Calculated properties

Within r2SCAN, ZnRh3Mg3 in Cmmm, #65 is found to have a R at λ = 450 nm of 49 %, a R at λ = 550 nm of 51 %, a R at λ = 633 nm of 54 % and a R at λ = 650 nm of 55 %.

Within r2SCAN, Au4CaBa in P6/mmm, #191 is found to have a R at λ = 450 nm of 42 %, a R at λ = 550 nm of 51 %, a R at λ = 633 nm of 46 % and a R at λ = 650 nm of 46 %.

Within r2SCAN, GaAuSr in P-6m2, #187 is found to have a R at λ = 450 nm of 57 %, a R at λ = 550 nm of 59 %, a R at λ = 633 nm of 66 % and a R at λ = 650 nm of 67 %.

AlPt8 in I4/mmm, #139 was studied in r2SCAN, where its R at λ = 450 nm equals 63 %, its R at λ = 550 nm equals 69 %, its R at λ = 633 nm equals 70 % and its R at λ = 650 nm equals 71 %.

Within r2SCAN, Zn4Au8Sr in I4/mmm, #139 is found to have a R at λ = 450 nm of 72 %, a R at λ = 550 nm of 78 %, a R at λ = 633 nm of 79 % and a R at λ = 650 nm of 79 %.

Within r2SCAN, SnAg3Ba in Imma, #74 is found to have a R at λ = 450 nm of 53 %, a R at λ = 550 nm of 56 %, a R at λ = 633 nm of 61 % and a R at λ = 650 nm of 61 %.

Zn4ScLa in P6/mmm, #191 was studied in r2SCAN, where its R at λ = 450 nm equals 55 %, its R at λ = 550 nm equals 50 %, its R at λ = 633 nm equals 50 % and its R at λ = 650 nm equals 51 %.

Within r2SCAN, PtNi2Y2 in Immm, #71 is found to have a R at λ = 450 nm of 57 %, a R at λ = 550 nm of 54 %, a R at λ = 633 nm of 55 % and a R at λ = 650 nm of 54 %.

Within r2SCAN, MgTaPd4 in C2/m is found to have a R at λ = 450 nm of 52 %, a R at λ = 550 nm of 54 %, a R at λ = 633 nm of 54 % and a R at λ = 650 nm of 53 %.

Within r2SCAN, PtNi6V in P-6m2, #187 is found to have a R at λ = 450 nm of 65 %, a R at λ = 550 nm of 67 %, a R at λ = 633 nm of 67 % and a R at λ = 650 nm of 67 %.

Within r2SCAN, Tl2Pt3 in P63/mmc, #194 is found to have a R at λ = 450 nm of 59 %, a R at λ = 550 nm of 66 %, a R at λ = 633 nm of 62 % and a R at λ = 650 nm of 62 %.

Zr6RhPt in R-3 was studied in r2SCAN, where its R at λ = 450 nm equals 62 %, its R at λ = 550 nm equals 69 %, its R at λ = 633 nm equals 64 % and its R at λ = 650 nm equals 64 %.